Simulation summary

| compound | symmetry | system | theory | remark | result |
|---|---|---|---|---|---|
| MoO2Br2 adsorbed on Mo(110) | - | - | rev-vdW-DF2 | this method missed its lab check | E_ads (negative if bound) -5.44 eV; E_f (vs. Mo(s), HBr(g), H2O(g), H2(g)) -6.07 eV |
| CoIn3 | No. 136 | after r2SCAN structural relaxation | PBEsol + Boltzmann transport with a constant mean free path | not checked against measurements | Δρ_⊥/ρ_0 (orbital, averaged over three axes, Bλ = 100 T·nm) 2.5 %; Δρ_⊥/ρ_0 (orbital, averaged over three axes, Bλ = 1000 T·nm) 78 %; longitudinal orbital magnetoresistance Δρ/ρ at Bℓ = 100 T nm, averaged over three axes 1.8 %; longitudinal orbital magnetoresistance Δρ/ρ at Bℓ = 1000 T nm, averaged over three axes 41 % |
| clean Ru(0001) versus NH2/NH3-terminated AlN(0001) (3:1 ratio, all topmost Al atoms capped) | - | initial uptake of bis(ethylcyclopentadienyl)ruthenium after the inhibitor trimethoxy(propyl)silane (100 Pa; a full layer wherever it stays), at 10 Pa precursor | transition-state theory on optB88-vdW//r2SCAN+rVV10 (no better than guessing on published processes) | r2SCAN+rVV10 missed its lab check on sticking probabilities; first steps on ideal surfaces, not a film's selectivity; this approach missed its lab check on selectivity; uptake on AlN may be too low; uptake on Ru(0001) is rough | log10 of the uptake selectivity for Ru(0001) over AlN (ratio of rates) at 150 °C 15.1; log10 of the uptake selectivity for Ru(0001) over AlN (ratio of rates) at 250 °C 12.0; log10 of the uptake selectivity for Ru(0001) over AlN (ratio of rates) at 350 °C 9.9 |
| clean NiSi(010) slab (Miller indices referred to the Pnma cell with b shortest) | - | surface Ni atom (bonded to 5 Si, and to Ga of the adsorbate; 0.1 Å below the adsorbate-free surface's top heavy atom) beside reacted GaEt3 (split into C2H5Ga (on Ni) and 2 × C2H5 (on Si)), adsorbed at an areal density of 0.89/nm² | RPBE ΔSCF on r2SCAN+rVV10 geometries | its lab check passed, but had no case like this; the thin slab distorts; the surface is metastable, as it has a lower form; other products may be lower | nickel 2p3/2 core-electron binding energy shift (ΔCEBE) from the same level in the substrate -0.46 eV |
| copper | No. 225 | free-standing (110) slab, 0.76 nm thick,, 6-atomic-layer slab, ordered O adsorption on the top side at a coverage of 5.5 × 10¹⁴ atoms/cm² | r2SCAN meta-GGA | this method missed its lab check on elements' work functions | mean work function φ (upper and lower surfaces) 4.98 eV |
| In-Ga-Zn oxide (amorphous, 5:1:3 metal atomic ratio) | - | O atom (bonded to 2 In and 2 Zn; 3.32 Å from the defect) at an O vacancy (charge +2; the missing O was bonded to 1 Ga and 2 Zn; nearest metals Zn at 2.4 Å, Ga at 2.5 Å, Zn at 2.7 Å, Zn at 3.0 Å and Zn at 3.4 Å) | r2SCAN meta-GGA | not checked against measurements; a learned potential made the glass; includes a lasting rearrangement of the glass; without the cell's charged background, about 0.2 eV higher per unit of positive charge; with the core hole its sign may differ | O 1s binding energy shift in the initial-state approximation, relative to the O mean in the pristine film 0.54 eV; initial-state oxygen 1s core-electron binding energy minus that of the same atom without the defect 0.29 eV |
| hydroxylated (101) surface of α-cristobalite SiO2, 4.9 OH nm⁻², all single silanols | - | reaction O-Si(OEt)3* → O-Si(OH)(OEt)2* + CH2=CH2 (alkene elimination; following O-H* + Si(OEt)4 → O-Si(OEt)3* + EtOH; the grafted Si is bonded to one O of the surface), 1.63 nm² slab cell | HSE06-D3(BJ)//r2SCAN+rVV10 | not checked against measurements | barrier height 2.28 eV; reverse barrier from the adsorbed products 1.61 eV |
| gaseous Al(iPr)3 | - | name: triisopropylaluminium | PBE0-D3(BJ)//ωB97X-D3(BJ) | not checked against measurements | adiabatic electron affinity E_ea 0.30 eV; vertical detachment energy (VDE) of the anion 0.96 eV |